With r2SCAN, we obtain for the neutral N vacancy in orthorhombic Hf4N6Pr (Cmcm) (remark: 4f moments left out) a M_tot(with vacancy) − M_tot(pristine) of 0.00 Bohr magnetons.